First-principles data

formula & system & functional & remark & photon energy at which the O K-edge absorption cross section first reaches 0.25 Mb [eV] & O K-edge XAS centroid (528–548 eV) [eV] & O K-edge NEXAFS peak position (1st of 3) [eV] & energy position of oxygen K-edge XANES peak 2 of 3 [eV] & photon energy at the 3rd of 3 O K-edge absorption maxima [eV] \\
\hline
a-InGaZnO4 & O atom (neighbours Ga at 1.87 Å (which has 4 O), In at 2.07 Å (5 O), In at 2.13 Å (4 O); 3.26 Å from the defect) at an O vacancy (charge 0; the missing O was bonded to 2 In and 1 Ga; nearest metals In at 1.9 Å, In at 1.9 Å, Ga at 3.0 Å, In at 3.1 Å and Ga at 3.5 Å), 1 eV broadening, energy scale calibrated to ZnO's measured peak & LAK with a full core hole on r2SCAN geometries & such values missed their lab check; a learned potential made the glass & 531.25 & 538.72 & 535.4 & 539.7 & 543.2 \\